[r2SCAN meta-GGA] RbNaZnS2 (space group C2/c, #15), neutral missing S atom (v_{S}), 30-atom cell, μ_i = μ_i(pure element): defect formation energy = 3.9 eV
[r2SCAN+SOC] Ba2S (space group P4/nmm), neutral Ba vacancy (5-fold site), 24-atom cell, S-rich (remark: doubtful: it includes the strain energy of another functional's geometry): defect formation energy = -0.3 eV
[HSE06 hybrid DFT] RhPd7 (space group Fm-3m), neutral Rh vacancy, 32-atom cell, Rh-rich (remark: doubtful: it includes the strain energy of another functional's geometry): defect formation energy = 1.2 eV
[HSE06 hybrid DFT] Yb5Sn3 (space group I4/mcm, #140), neutral interstitial C (C_{i}), 32-atom host supercell, Sn-rich regime (remark: doubtful: it includes the strain energy of another functional's geometry): defect formation energy = 2.7 eV
[r2SCAN meta-GGA] TiAl (space group P3m1, #156), neutral missing Al atom (v_{Al}) (site 2 of 5), 40-atom host supercell, Al-rich regime: defect formation energy = 1.1 eV
[MACE-MPA-0 (machine-learned potential)] Na2LiTlCl6 (space group R3, #146), neutral missing Na atom (v_{Na}) (site 2 of 2), 40-atom cell, μ_i = μ_i(pure element): defect formation energy = 3.7 eV
[r2SCAN meta-GGA] Ti2MoNi9 (space group P4/mmm, #123), neutral Ni-on-Ti antisite defect (Ni_{Ti}), 48-atom cell, μ_i = μ_i(pure element): defect formation energy = 0.8 eV
[vdW-DF-C09] In2Ga2P3As (space group Pm, #6), neutral missing P atom (v_{P}) (site 6 of 6), 32-atom cell, μ_i = μ_i(pure element) (remark: doubtful: it includes the strain energy of another functional's geometry): defect formation energy = 2.0 eV
[r2SCAN meta-GGA] Ag3SbTe4 (space group C2/m, #12), neutral Ag-on-Te antisite defect (Ag_{Te}) (next to 4 Ag and 2 Sb), 24-atom cell, μ_i = μ_i(pure element): defect formation energy = 0.8 eV
[SevenNet-l3i5 (machine-learned potential)] SiGe5N8 (space group Pm), neutral Si-on-Ge antisite (site 2 of 5), 28-atom cell, from the pure elements: defect formation energy = -2.3 eV
[SevenNet-l3i5 (machine-learned potential)] NbTe5 (space group Cmcm, #63), neutral missing Te atom (v_{Te}) (6-fold site), 36-atom host supercell, Nb-rich regime (remark: doubtful: it includes the strain energy of another functional's geometry): defect formation energy = 0.4 eV
[SevenNet-l3i5 (machine-learned potential)] TiFe4Au (space group F-43m, #216), neutral missing Au atom (v_{Au}), 24-atom cell, μ_i = μ_i(pure element): defect formation energy = 1.5 eV